formula & symmetry & system & theory & remark & result \\
\hline
a-In–Ga–Zn–O with cation ratio In:Ga:Zn = 5:1:3 & - & O atom (bonded to 1 Ga and 3 Zn at 1.88 to 2.04 Å), melt-quench model no. 2, without defects & HSE06 on r2SCAN geometries & such values missed their lab check; a learned potential made the glass & ¹⁷O quadrupole coupling constant (C_Q) -1.67 MHz \\
α-AlF$_3$(11$\bar{2}$0) & - & reaction Al* + 3 F* + 2 Hhfac(g) → Al vacancy + AlF(hfac)2(g) + 2 HF(g) at a top Al atom (originally bonded to 5 F), 1.39 nm^2 surface supercell & r2SCAN+rVV10 & this method missed its lab check on which materials etch & total reaction energy per atom removed 3.21 eV \\
outward migration of fluorine at the Mo(321) stepped surface & - & 1.8 × 10¹⁴ F atoms/cm², migration from the most favorable site 2.15–4.3 Å deep to the most favorable one no deeper than 2.15 Å & RPBE on rescaled rev-vdW-DF2 geometries & not checked against measurements & overall barrier height excluding zero-point energy 0.20 eV \\
wet chemical oxidation of the Si-Si bond in silicon (cluster model Si(SiH$_3$)F$_2$-SiH$_3$) by aqueous HO$_2$⁻ & - & 3 additional explicit water molecules, 1 M etchant, stepwise oxidation & LC-ωPBE-D3(BJ)/SMD//B3LYP-D4 & this method missed its lab check; the change with temperature is unreliable & log10 of the pseudo-first-order Eyring rate constant per bond in s⁻¹ at 80 °C and 1 mol/L etchant 6.3 \\
YAl3N4 & Cm & Co on Al's site, an ordered alloy, on the 2a site with 4 N neighbours at a mean 1.96 Å & DFT (r2SCAN) & - & Co local moment for q = +1 (PAW sphere) 2.85 μ_B; Co local moment for q = 0 (PAW sphere) 2.74 μ_B; Co local moment for q = -1 (PAW sphere) 2.48 μ_B; Co local moment for q = -2 (PAW sphere) 1.98 μ_B \\
ScBr$_3$* + H* -> ScBr$_2$* + HBr* on Al/Sc-terminated Al$_3$Sc (111) & - & - & optB88-vdW//rev-vdW-DF2 & this method puts whole depositions too far uphill & Δ$_r$E for separately adsorbed species 2.63 eV \\
carbon (C) & #227 & nitrogen on a lattice site (N$_\text{C}$), net charge +1 e & DFT-PBEsol & - & nearest-neighbor N–C distance (4 C atoms) 1.55 Å; N–C bond-stretching force constant (4 nearest C neighbours) 6.3 eV/Å² \\
an N dangling bond (backed by two Si) near the interface of Si3N4 on the polar faces of Al0.25Ga0.75N & - & 1.8 Å into the amorphous Si3N4 from interface 2, the N face, (000-1), of Al0.25Ga0.75N against Si3N4, total charge 0, reaction: among the atoms of N• + H2, a step that breaks N-H and N-H and forms N-Si, N-H and Si-H & LC-ωPBE + transition-state theory with a kT/h prefactor & one path at one site in one model; a more direct path may be much lower; the dangling bond's spin starts on another atom; more than one step, with one saddle converged; the products have a lower arrangement; not checked against measurements & log10(k$_{rev}$/s⁻¹) with zero-point energy correction at 125 °C 10.9; log10(k$_{rev}$/s⁻¹) with zero-point energy correction at 400 °C 12.0 \\